Simulation summary

DFT (LDA) gives polar orthorhombic (Pca21) HfO2 with Nb on 6.25% of the cation sites and N on 3.12% of the anion sites (stress-free, one quasi-random Hf30Nb2O62N2 cell, uniform polarization reversal through the tetragonal structure) (remark: the same calculation in r2SCAN+rVV10 missed its lab check; the tetragonal structure is distorted; real films switch at far lower fields) a theoretical intrinsic coercivity from the steepest slope of the polarization-reversal path, forward of 18.5 MV/cm and an intrinsic switching field from the maximum slope of the energy path, backward of 20.5 MV/cm.
DFT-PBEsol gives polar orthorhombic (space group No. 29) Hf$_{0.5}$Zr$_{0.5}$O$_{2}$ with Ca on 3.12% of cation sites, compensating V_O on 1.56% and uncompensated V_O on 1.56% of O sites (zero stress, single Zr$_{16}$Hf$_{15}$CaO$_{62}$ SQS cell, homogeneous polarization switching with polar and spacer layers interchanged) (remark: the same calculation in r2SCAN+rVV10 missed its lab check; real films switch at far lower fields) a theoretical intrinsic coercivity from the steepest slope of the polarization-reversal path, forward of 9.0 MV/cm and an intrinsic switching field from the maximum slope of the energy path, backward of 8.0 MV/cm.
DFT-PBEsol predicts that orthorhombic Pca2_1 ZrO$_{2}$ with La and Ce on 6.25% and 3.12% of the cation sites and compensating V_O on 1.56% of the O sites (zero pressure, single Zr$_{29}$La$_{2}$CeO$_{63}$ SQS realization, uniform (no nucleation or domain walls) switching through the tetragonal phase) (remark: the same calculation in r2SCAN+rVV10 missed its lab check; real films switch at far lower fields) has a theoretical intrinsic coercivity from the steepest slope of the polarization-reversal path, forward of 6.9 MV/cm and an intrinsic switching field from the maximum slope of the energy path, backward of 4.8 MV/cm.
DFT (LDA) predicts that polar orthorhombic (Pca21) Hf0.5Zr0.5O2 with Mg on 3.12% of the cation sites and compensating vacancies on 1.56% of the O sites ((111) film at -1% biaxial strain, one quasi-random Zr16Hf15MgO63 cell, uniform polarization reversal with oxygen crossing the cation planes, through Pbcm) (remark: the same calculation in r2SCAN+rVV10 missed its lab check; real films switch at far lower fields) has a theoretical intrinsic coercivity from the steepest slope of the polarization-reversal path, forward of 16.0 MV/cm and an intrinsic switching field from the maximum slope of the energy path, backward of 16.4 MV/cm.
DFT-r2SCAN predicts that the polar o-phase of HfO$_{2}$ (Pca2₁) ((001) film, -2% biaxial strain, homogeneous switching with exchange of the polar and spacer layers) (remark: the same calculation in r2SCAN+rVV10 missed its lab check; real films switch at far lower fields) has a theoretical intrinsic coercivity from the steepest slope of the polarization-reversal path, forward of 21.1 MV/cm and an intrinsic switching field from the maximum slope of the energy path, backward of 21.2 MV/cm.
DFT-PBEsol gives orthorhombic Pca2_1 ZrO$_{2}$ with Y and Ti on 6.25% and 3.12% of the cation sites and compensating V_O on 1.56% of the O sites (zero pressure, single Zr$_{29}$Y$_{2}$TiO$_{63}$ SQS realization, uniform (no nucleation or domain walls) switching through the tetragonal phase) (remark: the same calculation in r2SCAN+rVV10 missed its lab check; real films switch at far lower fields) a theoretical intrinsic coercivity from the steepest slope of the polarization-reversal path, forward of 6.9 MV/cm and an intrinsic switching field from the maximum slope of the energy path, backward of 6.8 MV/cm.
DFT-PBEsol gives orthorhombic (oIII, Pca2_1) Hf$_{0.5}$Zr$_{0.5}$O$_{2}$ with 1.56% of its oxygen sites left vacant without charge compensation (biaxially strained (-2%) (001) film, single Hf$_{16}$Zr$_{16}$O$_{63}$ SQS, coherent polarization reversal through the tetragonal structure) (remark: the same calculation in r2SCAN+rVV10 missed its lab check; real films switch at far lower fields) a theoretical intrinsic coercivity from the steepest slope of the polarization-reversal path, forward of 14.2 MV/cm and an intrinsic switching field from the maximum slope of the energy path, backward of 14.4 MV/cm.
DFT (LDA) predicts that polar orthorhombic (Pca21) Hf0.5Zr0.5O2 with Mn on 6.25% of the cation sites and compensating vacancies on 3.12% of the O sites (stress-free, one quasi-random Hf15Zr15Mn2O62 cell, uniform polarization reversal through the tetragonal structure) (remark: the same calculation in r2SCAN+rVV10 missed its lab check; real films switch at far lower fields) has a theoretical intrinsic coercivity from the steepest slope of the polarization-reversal path, forward of 9.2 MV/cm and an intrinsic switching field from the maximum slope of the energy path, backward of 6.3 MV/cm.
r2SCAN+rVV10 predicts that polar orthorhombic (Pca21) Hf$_{0.5}$Zr$_{0.5}$O$_{2}$ with Ca on 3.12% of the cation sites and compensating vacancies on 1.56% of the O sites (biaxially strained (+1%) (001) film, single Zr$_{16}$Hf$_{15}$CaO$_{63}$ SQS, coherent polarization reversal through the tetragonal structure) (remark: this method missed its lab check; the tetragonal structure is no minimum here, so the path may pass by others; real films switch at far lower fields) has a theoretical intrinsic coercivity from the steepest slope of the polarization-reversal path, forward of 10.7 MV/cm and an intrinsic switching field from the maximum slope of the energy path, backward of 8.8 MV/cm.
r2SCAN+rVV10 predicts that yttrium-substituted ZrO$_{2}$ in the polar oIII phase (Pca2_1, 12.5 cat.% dopant aggregated on neighboring cation sites, compensated by V_O on 3.12% of the O sublattice) (Zr$_{28}$Y$_{4}$O$_{62}$ simulation cell under stress-free conditions, homogeneous 180° switching through the Pbcm structure with oxygen crossing the metal-atom planes) (remark: this method missed its lab check; the polar phase is strongly distorted; real films switch at far lower fields) has a theoretical intrinsic coercivity from the steepest slope of the polarization-reversal path, forward of 17.7 MV/cm and an intrinsic switching field from the maximum slope of the energy path, backward of 29.0 MV/cm.
DFT (LDA) gives Ce-substituted Pca2₁ HfO$_{2}$, 6.25% of cation sites (-1% biaxially strained (001) film, disorder represented by a single Hf$_{30}$Ce$_{2}$O$_{64}$ SQS, concerted polarization flip via Pbcm as the oxygens pass between cations from one side of their plane to the other) (remark: the same calculation in r2SCAN+rVV10 missed its lab check; real films switch at far lower fields) a theoretical intrinsic coercivity from the steepest slope of the polarization-reversal path, forward of 21.3 MV/cm and an intrinsic switching field from the maximum slope of the energy path, backward of 20.7 MV/cm.
DFT-r2SCAN predicts that wurtzite-type Al$_{0.83}$Sc$_{0.17}$N with indium substituted on 4.17% of the cation sites (zero stress, single Al$_{38}$Sc$_{8}$In$_{2}$N$_{48}$ SQS, homogeneous polarization switching via the nonpolar h-BN-like phase) (remark: the same calculation in r2SCAN+rVV10 missed its lab check; real films switch at far lower fields) has a theoretical intrinsic coercivity from the steepest slope of the polarization-reversal path, forward of 24.6 MV/cm and an intrinsic switching field from the maximum slope of the energy path, backward of 24.5 MV/cm.
DFT (LDA) gives wurtzite-type Al$_{0.83}$Sc$_{0.17}$N with lutetium substituted on 16.7% of the cation sites (zero stress, single Al$_{32}$Sc$_{8}$Lu$_{8}$N$_{48}$ SQS, homogeneous polarization switching via the nonpolar h-BN-like phase) (remark: the same calculation in r2SCAN+rVV10 missed its lab check; real films switch at far lower fields) a theoretical intrinsic coercivity from the steepest slope of the polarization-reversal path, forward of 12.3 MV/cm and an intrinsic switching field from the maximum slope of the energy path, backward of 13.6 MV/cm.
DFT-r2SCAN predicts that Hf$_{0.5}$Zr$_{0.5}$O$_{2}$:(La,Ta) in the polar Pca2₁ phase, on 6.25% and 6.25% of cation sites respectively (zero stress, single Hf$_{14}$Zr$_{14}$La$_{2}$Ta$_{2}$O$_{64}$ SQS, homogeneous polarization switching via Pbcm, O ions crossing the cation planes) (remark: the same calculation in r2SCAN+rVV10 missed its lab check; real films switch at far lower fields) has a theoretical intrinsic coercivity from the steepest slope of the polarization-reversal path, forward of 16.9 MV/cm and an intrinsic switching field from the maximum slope of the energy path, backward of 15.9 MV/cm.
r2SCAN+rVV10 predicts that polar orthorhombic (space group No. 29, Pca2_1) HfO$_{2}$ containing Ta on 12.5% of cation sites and compensating cation-site vacancies on 3.12% of cation sites (zero stress, single Hf$_{27}$Ta$_{4}$O$_{64}$ SQS cell, homogeneous polarization switching with polar and spacer layers interchanged) (remark: this method missed its lab check; real films switch at far lower fields) has a theoretical intrinsic coercivity from the steepest slope of the polarization-reversal path, forward of 11.3 MV/cm and an intrinsic switching field from the maximum slope of the energy path, backward of 16.3 MV/cm.
DFT-PBEsol gives wurtzite AlN alloyed with Ca and Zr at 8.33% and 8.33% of the cation sites, respectively (zero stress, single Al$_{40}$Ca$_{4}$Zr$_{4}$N$_{48}$ SQS, homogeneous polarization switching via the nonpolar h-BN-like phase) (remark: the same calculation in r2SCAN+rVV10 missed its lab check; real films switch at far lower fields) a theoretical intrinsic coercivity from the steepest slope of the polarization-reversal path, forward of 20.0 MV/cm and an intrinsic switching field from the maximum slope of the energy path, backward of 18.3 MV/cm.
r2SCAN+rVV10 gives ZrO$_{2}$:(In,Nb) in the polar Pca2₁ phase, on 6.25% and 6.25% of cation sites respectively (zero pressure, single Zr$_{28}$In$_{2}$Nb$_{2}$O$_{64}$ SQS realization, uniform (no nucleation or domain walls) switching through the tetragonal phase) (remark: this method missed its lab check; real films switch at far lower fields) a theoretical intrinsic coercivity from the steepest slope of the polarization-reversal path, forward of 9.4 MV/cm and an intrinsic switching field from the maximum slope of the energy path, backward of 9.9 MV/cm.
r2SCAN+rVV10 gives polar orthorhombic (Pca21) ZrO2 with Ce on 6.25% of the cation sites ((111) film at -1% biaxial strain, one quasi-random Zr30Ce2O64 cell, uniform polarization reversal through the tetragonal structure) (remark: this method missed its lab check; real films switch at far lower fields) a theoretical intrinsic coercivity from the steepest slope of the polarization-reversal path, forward of 8.0 MV/cm and an intrinsic switching field from the maximum slope of the energy path, backward of 8.4 MV/cm.
DFT-PBEsol gives wurtzite Al0.75Sc0.25N with Gd on 2.08% of the cation sites (stress-free, one quasi-random Al35Sc12GdN48 cell, uniform polarization reversal through the layered hexagonal structure) (remark: the same calculation in r2SCAN+rVV10 missed its lab check; real films switch at far lower fields) a theoretical intrinsic coercivity from the steepest slope of the polarization-reversal path, forward of 14.0 MV/cm and an intrinsic switching field from the maximum slope of the energy path, backward of 13.3 MV/cm.
DFT (LDA) gives Ti-substituted Pca2₁ HfO$_{2}$, 6.25% of cation sites (zero stress, single Hf$_{30}$Ti$_{2}$O$_{64}$ SQS, homogeneous polarization switching via Pbcm, O ions crossing the cation planes) (remark: the same calculation in r2SCAN+rVV10 missed its lab check; real films switch at far lower fields) a theoretical intrinsic coercivity from the steepest slope of the polarization-reversal path, forward of 18.3 MV/cm and an intrinsic switching field from the maximum slope of the energy path, backward of 18.3 MV/cm.
DFT-r2SCAN predicts that polar orthorhombic (Pca21) HfO$_{2}$ with Al on 12.5% of the cation sites and compensating vacancies on 3.12% of the O sites, with the dopants filling adjacent cation planes in turn, normal to the polar phase's b axis (unclamped Hf$_{28}$Al$_{4}$O$_{62}$ supercell, homogeneous polarization inversion that interconverts the polar and nonpolar layers) (remark: the same calculation in r2SCAN+rVV10 missed its lab check; includes an atom's hop to another site; another path to the same state is lower; real films switch at far lower fields) has a theoretical intrinsic coercivity from the steepest slope of the polarization-reversal path, forward of 10.9 MV/cm and an intrinsic switching field from the maximum slope of the energy path, backward of 11.1 MV/cm.
DFT-r2SCAN gives HfO$_{2}$:(Y,F) in the polar Pca2₁ phase, 6.25% cation-site Y and 3.12% anion-site F (zero stress, single Hf$_{30}$Y$_{2}$O$_{62}$F$_{2}$ SQS, homogeneous polarization switching via Pbcm, O ions crossing the cation planes) (remark: the same calculation in r2SCAN+rVV10 missed its lab check; real films switch at far lower fields) a theoretical intrinsic coercivity from the steepest slope of the polarization-reversal path, forward of 18.0 MV/cm and an intrinsic switching field from the maximum slope of the energy path, backward of 18.0 MV/cm.
DFT (LDA) gives Si-substituted wurtzite GaN (cation-site fraction 6.25%) with compensating cation vacancies (cation-site fraction 2.08%) (zero stress, single Ga$_{44}$Si$_{3}$N$_{48}$ SQS, homogeneous polarization switching via the nonpolar h-BN-like phase) (remark: the same calculation in r2SCAN+rVV10 missed its lab check; real films switch at far lower fields) a theoretical intrinsic coercivity from the steepest slope of the polarization-reversal path, forward of 40.3 MV/cm and an intrinsic switching field from the maximum slope of the energy path, backward of 40.3 MV/cm.
DFT (LDA) gives polar orthorhombic (Pca21) HfO2 with Ti on 9.38% of the cation sites (stress-free, one quasi-random Hf29Ti3O64 cell, uniform polarization reversal with oxygen crossing the cation planes, through Pbcm) (remark: the same calculation in r2SCAN+rVV10 missed its lab check; real films switch at far lower fields) a theoretical intrinsic coercivity from the steepest slope of the polarization-reversal path, forward of 17.3 MV/cm and an intrinsic switching field from the maximum slope of the energy path, backward of 17.4 MV/cm.